tetragonal GeP (space group I4mm); r2SCAN meta-GGA; E_form 0.08 eV per atom; vs experiment: GeP (C2/m): formation enthalpy = -21 kJ/mol (298.15 K)